Sc2S3 (#70) by r2SCAN+rVV10 -> volume 21.1 Å³/atom
Zn4BeS5 (#119) by HSE06 -> volume 18.8 Å³/atom
NdBiAl2O6 (#44) by HSE06 -> volume 10.7 Å³/atom
V4MoMn (#123) by r2SCAN -> volume 13.4 Å³/atom